First-principles data

| compound | symmetry | case | functional | average volume per atom [A^3/atom] |
|---|---|---|---|---|
| Ag₃SBr₃Cl | C2, no. 5 | treated as non-magnetic | r²SCAN+rVV10 | 24.5 |